Simulation summary

cleavage of the ZrF(NH2)–F bond in gas-phase ZrF2(NH2) / PBE0-D3(BJ)//ωB97X-D3(BJ) (remark: not checked against measurements; a ground state's spin is unsure) / ΔE_diss(0 K) 6.87 eV